compound, space group, method, bulk modulus [GPa]
ZnCd₃P₈, P1, GGA-PBEsol, 66